rhombohedral Ni3Mg5O8 in R-3m by PBEsol+DMFT -> maximum dynamically screened moment of a d shell in the paramagnetic state 1.887 μ_B, largest instantaneous d-shell magnetic moment 1.914 μ_B